Computed values

clean Si(100)-p(2×2) buckled-dimer surface after addition of 3.4 HBr per nm², recoil ejection of SiBr from the surface, center-of-mass impulse on SiBr along the outward normal, with its Si atom 2.07 Å below the highest atom and 3 Si-Si bonds to the substrate, cell area 1.18 nm², T = 0 K
functional: r2SCAN molecular dynamics
remark: this method missed its lab check on differences between elements' cohesive energies; a weaker kick already tears the group apart; the threshold for a recoil of one of its atoms alone could be quite different
critical recoil energy: 18.5 eV
ratio of the recoil energy threshold to the removal energy with atoms held fixed: 2.89

amorphous GaZnO_x (Ga/Zn = 5/1), Ga atom (bonded to 4 O at 1.81 to 1.86 Å) (the lower in coupling of 2 such), pristine, quenched model 4
functional: HSE06 on r2SCAN geometries
remark: such values missed their lab check; a learned potential made the glass
⁷¹Ga quadrupolar coupling constant C_Q: -22.2 MHz

wurtzite GaN (P63mc), As on N's site next to P on N's site, charge +1, spin 1/2, about C1 symmetry
functional: DFT-HSE06
net spin magnetization summed over all As sites: 0.30 electrons
net spin magnetization summed over all Ga sites: 0.20 electrons
net spin magnetization summed over all N sites: 0.25 electrons
net spin magnetization summed over all P sites: 0.25 electrons

titanium diboride (P6/mmm, No. 191), vacancy-mediated migration of Mg, substituting for Ti, as a complex with a vacant Ti site
functional: DFT-r2SCAN
remark: this method missed its lab check; may not be converged with the cell's size
extrinsic diffusion activation energy (fixed vacancy concentration): 5.92 eV

Ru (Fm-3m), under a constant hydrostatic tension of 2 GPa, in tension along [111], other stresses relaxed, stress and strain counted from the hydrostatic state
functional: DFT-r2SCAN
remark: not checked against measurements; in r2SCAN an instability sets in before the peak
ideal tensile strength σ_ideal at the first Cauchy stress maximum: 50.3 GPa
nominal tensile strain at the stress maximum: 17.5 %

vaporization of solid Cu4(O2CCF3)4 to Cu4(O2CCF3)4(g), molecular solid, space group P21/c, 4 f.u. per primitive cell, ordered approximation to the disordered crystal
functional: r2SCAN+rVV10//rev-vdW-DF2
remark: the same calculation in rev-vdW-DF2 missed its lab check on differences between like compounds
static energy of sublimation ΔE_sub, phonons and molecular vibrations excluded: 190.3 kJ/mol
molar enthalpy of sublimation at T = 298 K, taken as the electronic sublimation energy minus 2RT: 185.4 kJ/mol

Langmuir–Hinshelwood reaction between Si2H6* and Br* giving SiH3SiH2* and HBr* on Si-terminated HfSi(210) (axis convention b < c < a)
functional: rev-vdW-DF2
remark: not checked against measurements; an adsorbate has partly split
reaction energy relative to isolated adsorbed species, without coadsorbate interactions: 1.24 eV

the reaction CH3CH(CH3)OH* → CH3CH(CH2)OH* + H* on Mo(110) precovered with 1.1 PhMe per nm², 1.75 nm² cell
functional: rev-vdW-DF2
breaking C-H bond distance at the TS: 1.50 angstrom
modulus of the imaginary harmonic frequency of the transition structure on a rigid slab: 1070 cm-1
transition-state net Bader charge of the adsorbate: -0.41 e
zero-point energy contribution to the forward activation barrier: -0.16 eV